We ran r2SCAN+U+rVV10 on trigonal Mn3I7Br [P3m1] and found that its nearest neighbours (Mn–Br) is 2.72 Å and its nearest neighbours (Mn–I) is 2.83 Å.
We ran r2SCAN+U on Li3V2O4F2 [P21/m] and found that its nearest neighbours (V–O) is 1.79 Å, its nearest neighbours (Li–F) is 1.85 Å and its nearest neighbours (Li–O) is 1.88 Å.
We ran r2SCAN+rVV10 on rhombohedral RaB2H6 [R3m] and found that its nearest neighbours (B–H) is 1.23 Å and its nearest neighbours (Ra–H) is 2.84 Å.
We ran r2SCAN+rVV10 on triclinic Cm2(C2O4)3·6H2O [P-1] and found that its nearest neighbours (H–O) is 0.97 Å, its nearest neighbours (C–O) is 1.25 Å and its nearest neighbours (Cm–O) is 2.43 Å.
When tetragonal TiVMnFe intermetallic [P4mm] is calculated with DFT (r2SCAN), the nearest neighbours (V–Fe) is 2.54 Å, the nearest neighbours (V–Mn) is 2.56 Å and the nearest neighbours (Ti–Fe) is 2.62 Å.
We ran r2SCAN+rVV10 on cubic Fr2LiTmAt6 [Fm-3m] and found that its nearest neighbours (Li–At) is 3.03 Å, its nearest neighbours (Tm–At) is 3.05 Å and its nearest neighbours (Fr–At) is 4.30 Å.
We ran DFT (r2SCAN) on orthorhombic lanthanum silver tin oxide La4AgSnO [Cmcm] and found that its nearest neighbours (La–O) is 2.46 Å, its nearest neighbours (La–Ag) is 3.02 Å and its nearest neighbours (La–Sn) is 3.21 Å.
We ran DFT (r2SCAN) on Sr2Ag2IrO6 [C2/m] and found that its nearest neighbours (Ir–O) is 1.89 Å, its nearest neighbours (Ag–O) is 2.07 Å and its nearest neighbours (Sr–O) is 2.49 Å.
When RbPbMn2Br8 [P-3] is calculated with r2SCAN+U+rVV10, the nearest neighbours (Mn–Br) is 2.44 Å, the nearest neighbours (Pb–Br) is 2.89 Å and the nearest neighbours (Rb–Br) is 3.86 Å.
When orthorhombic scandium platinum aluminum silicide Sc2Pt4AlSi [Amm2] is calculated with DFT (r2SCAN), the nearest neighbours (Pt–Si) is 2.48 Å, the nearest neighbours (Pt–Al) is 2.52 Å, the nearest neighbours (Sc–Al) is 2.83 Å and the nearest neighbours (Sc–Si) is 2.84 Å.
We ran DFT (r2SCAN) on YHfIr2 [P4/mmm] and found that its nearest neighbours (Hf–Ir) is 2.78 Å and its nearest neighbours (Y–Ir) is 3.04 Å.
We ran r2SCAN+rVV10 on tetragonal potassium actinium selenide KAcSe4 [P4/nbm] and found that its nearest neighbours (Se–Se) is 2.40 Å, its nearest neighbours (Ac–Se) is 3.20 Å and its nearest neighbours (K–Se) is 3.43 Å.
We ran DFT (r2SCAN) on tetragonal NiCuIn4 intermetallic [P4/mmm] and found that its nearest neighbours (Ni–In) is 2.67 Å and its nearest neighbours (Cu–In) is 2.72 Å.
When triclinic thallium chromium titanium sulfide Tl2CrTi2S6 [P-1] is calculated with DFT (r2SCAN), the nearest neighbours (Cr–S) is 2.42 Å, the nearest neighbours (Ti–S) is 2.42 Å and the nearest neighbours (Tl–S) is 3.13 Å.
When tetragonal yttrium nickel zinc phosphide Y2Ni4ZnP3 [P-4m2] is calculated with DFT (r2SCAN), the nearest neighbours (Ni–P) is 2.21 Å, the nearest neighbours (Ni–Zn) is 2.32 Å and the nearest neighbours (Y–P) is 2.95 Å.
We ran r2SCAN+rVV10 on Cd3Mn2Te5 [I-4m2] and found that its nearest neighbours (Mn–Te) is 2.72 Å and its nearest neighbours (Cd–Te) is 2.81 Å.
We ran DFT (r2SCAN) on orthorhombic La6Co2Al intermetallic [Immm] and found that its nearest neighbours (La–Co) is 2.47 Å, its nearest neighbours (Co–Al) is 2.69 Å and its nearest neighbours (La–Al) is 3.13 Å.
When Gd3MoO7 [Pnma] is calculated with r2SCAN+U, the nearest neighbours (Mo–O) is 1.87 Å and the nearest neighbours (Gd–O) is 2.28 Å.
We ran DFT (r2SCAN) on CsY(CO3)2 [C2/c] and found that its nearest neighbours (C–O) is 1.27 Å, its nearest neighbours (Y–O) is 2.31 Å and its nearest neighbours (Cs–O) is 2.98 Å.
When Te5Br2 [C2/c] is calculated with r2SCAN+rVV10, the nearest neighbours (Te–Te) is 2.82 Å and the nearest neighbours (Te–Br) is 2.96 Å.
When hexagonal scandium palladium gallium germanide Sc3PdGa3Ge2 [P-62m] is calculated with DFT (r2SCAN), the nearest neighbours (Ga–Ge) is 2.59 Å, the nearest neighbours (Pd–Ga) is 2.59 Å and the nearest neighbours (Sc–Pd) is 2.79 Å.
When monoclinic thulium technetium fluoride TmTcF7 [P2_1] is calculated with DFT (r2SCAN), the nearest neighbours (Tc–F) is 1.93 Å and the nearest neighbours (Tm–F) is 2.11 Å.
We ran DFT (r2SCAN) on hexagonal titanium zinc antimonide Ti6ZnSb [P-6m2] and found that its nearest neighbours (Ti–Ti) is 2.86 Å, its nearest neighbours (Ti–Zn) is 2.87 Å and its nearest neighbours (Ti–Sb) is 2.88 Å.
We ran r2SCAN+rVV10 on orthorhombic sodium lithium mercury bromide Na2LiHgBr5 [Cmc2_1] and found that its nearest neighbours (Li–Br) is 2.45 Å, its nearest neighbours (Hg–Br) is 2.71 Å and its nearest neighbours (Na–Br) is 2.97 Å.
We ran r2SCAN+rVV10 on hexagonal yttrium bismuth sulfide Y5Bi3S [P6_3/mcm] and found that its nearest neighbours (Y–S) is 2.80 Å and its nearest neighbours (Y–Bi) is 3.16 Å.
We ran r2SCAN+rVV10 on triclinic C4H13GaN2 [P-1] and found that its nearest neighbours (N–H) is 1.03 Å, its nearest neighbours (H–C) is 1.09 Å, its nearest neighbours (N–N) is 1.44 Å and its nearest neighbours (Ga–C) is 1.96 Å.
We ran DFT (r2SCAN) on tetragonal LaRu2GeAs [I4mm] and found that its nearest neighbours (Ru–As) is 2.43 Å, its nearest neighbours (Ru–Ge) is 2.44 Å and its nearest neighbours (La–As) is 3.31 Å.
When orthorhombic titanium silicide Ti3Si [Cmcm] is calculated with DFT (r2SCAN), the nearest neighbours (Ti–Si) is 2.71 Å and the nearest neighbours (Ti–Ti) is 2.72 Å.
When Ba4PtZn3 [Pmm2] is calculated with DFT (r2SCAN), the nearest neighbours (Pt–Zn) is 2.62 Å, the nearest neighbours (Zn–Zn) is 2.64 Å, the nearest neighbours (Ba–Pt) is 3.25 Å and the nearest neighbours (Ba–Zn) is 3.30 Å.
When monoclinic neptunium tantalum oxide NpTaO5 [C2/c] is calculated with DFT (r2SCAN), the nearest neighbours (Np–O) is 1.95 Å and the nearest neighbours (Ta–O) is 1.95 Å.
We ran DFT (r2SCAN) on orthorhombic La2Pd3Zn2 intermetallic [Cmcm] and found that its nearest neighbours (Pd–Zn) is 2.59 Å and its nearest neighbours (La–Pd) is 3.02 Å.
We ran DFT (r2SCAN) on ZnGaAlF6 [P312] and found that its nearest neighbours (Al–F) is 1.82 Å, its nearest neighbours (Zn–F) is 2.03 Å and its nearest neighbours (Ga–F) is 2.62 Å.